{"compound": "O dangling bond with a single Hf back neighbor near the interface of an amorphous HfO2 film on monolayer WSe2", "system": "1.2 Å into the amorphous HfO2 from interface 1, total charge 0, reaction: O-H + H′2 → O-H′ + HH′", "method": "r2SCAN+rVV10", "remark": "one path at one site in one model; not checked against measurements", "energy of the initial state relative to the neutral passivated site alone and H2 in the gas [eV]": -0.14, "energy of the final state relative to the neutral passivated site alone and H2 in the gas [eV]": -0.14}
{"compound": "gaseous YMe⁺", "system": "doublet, cation of: methylyttrium", "method": "ωB97X-D3(BJ)", "zero-point energy [eV]": 0.894, "lowest harmonic wavenumber [cm-1]": 342, "highest harmonic wavenumber [cm-1]": 3101}
{"compound": "free-standing (100) film of 6 cation layers cut from body-centred tetragonal (P42/mnm) GaN", "system": "hkl for a 5.5 × 5.5 × 3.2 Å cell, 2×1 in-plane cell, +2 HF per face per 35 Å²", "method": "r2SCAN+rVV10", "remark": "not checked against measurements; sensitive to the arrangement of H; the k-mesh can miss a band edge", "electron affinity (from the bulk band edge, mean of both faces) [eV]": 5.81}
{"compound": "nickel monosilicide", "space_group": "Pnma", "system": "Pd at the Ni position, chemical potentials bounded by the elemental phases or spontaneous vacancy formation, competing compounds not considered", "method": "DFT (r2SCAN)", "remark": "not checked against measurements", "solution energy (Ni-rich, Pd from bulk Pd) [eV]": 0.23, "solution energy (Si-rich, Pd from bulk Pd) [eV]": -0.71}
{"compound": "the aqueous cleavage of the Si-N bond of Si(OH)3-NHCH3 (a cluster model of SiCN) by water (helped by H3PO4)", "system": "3 further explicit waters, etchant at 1 mol/L, associative path", "method": "B3LYP-D4/C-PCM", "remark": "this method missed its lab check; ωB97M-V's Si-N barriers are far below those from measured etch rates", "Gibbs energy rise at 25 °C (between the two points that set ωB97M-V's barrier) [kJ/mol]": 31.9}
{"compound": "the gas-phase dissociation InMe3(OMe2) → InMe3 + Me2O", "method": "r2SCAN-D4//ωB97X-D3(BJ)", "remark": "not checked against measurements", "bond dissociation energy at 0 K [eV]": 0.53}
{"compound": "polar orthorhombic (Pca21) HfO2 with Ce on 6.25% of the cation sites", "system": "(111) film at +2% biaxial strain, one quasi-random Hf30Ce2O64 cell, single domain, axis 1 the long one and 3 along the polarization as counted from fluorite", "method": "r2SCAN+rVV10", "remark": "not checked against measurements", "piezoelectric constant d33,f of a clamped film (along its normal) [pm/V]": -1.50}
{"compound": "monoclinic ZrO2", "space_group": "P21/c", "system": "Mn on Zr's site", "method": "hybrid DFT (HSE06)", "remark": "the carriers may be the host's own; a charge may not be stable; this method missed its lab check", "highest stable charge [e]": 3}
{"compound": "HfCl4 adsorbed on α-cristobalite SiO2(101) with 4.9 Cl per nm²", "system": "coverage 0.61 per nm², intact", "method": "RPA@PBEsol//r2SCAN+rVV10", "remark": "not checked against measurements", "adsorption energy (negative if bound) [eV]": -0.26}
{"compound": "the reactant complex of the gas-phase reaction Si(CH3)3(NHSi(CH3)3) + Si(OH)(OSiH3)3 → Si(OH)(CH3)3 + Si(CH3)3(NHSi(OSiH3)3)", "system": "singlet; second reactant: a molecular model of a lone silanol; surface modeled: silica", "method": "PW6B95-D3(BJ)//ωB97X-D3(BJ)", "remark": "not checked against measurements", "enthalpy at 298 K relative to the separated reactants [kJ/mol]": -43.7}
{"compound": "gaseous InF3(C2H4)", "system": "name: (ethylene)trifluoroindium", "method": "binary-encounter-Bethe (BEB) theory on Hartree-Fock orbitals with an ωB97M-V threshold", "remark": "not checked against measurements", "total electron-impact ionization cross section at 15 eV [Å²]": 0.204, "total electron-impact ionization cross section at 20 eV [Å²]": 1.61, "total electron-impact ionization cross section at 30 eV [Å²]": 4.78, "total electron-impact ionization cross section at 50 eV [Å²]": 8.44, "total electron-impact ionization cross section at 70 eV [Å²]": 9.91, "total electron-impact ionization cross section at 100 eV [Å²]": 10.5}
{"compound": "zinc-blende gallium arsenide", "space_group": "F-43m", "system": "H interstitial, ground-state structure at each charge state q", "method": "hybrid DFT (HSE06)", "transition level above the valence band top at a hydrostatic volume change of -1.5% (+1/-1) [eV]": 0.892, "transition level above the valence band top at a hydrostatic volume change of +1.5% (+1/-1) [eV]": 0.959, "transition level above the valence band top at -2% biaxial strain in the (001) plane in the most favourable orientation (+1/-1) [eV]": 0.798, "transition level above the valence band top at +2% biaxial strain in the (001) plane in the most favourable orientation (+1/-1) [eV]": 0.843, "transition level above the valence band top at -1% strain under uniaxial stress along [110] in the most favourable orientation (+1/-1) [eV]": 0.859, "transition level above the valence band top at +1% strain under uniaxial stress along [110] in the most favourable orientation (+1/-1) [eV]": 0.912}